DFT results

r2SCAN predicts that the (110) surface of CaScO(BO3) [Pnma] (ending in half a plane of O over B) has an E_surf of 0.90 J/m^2.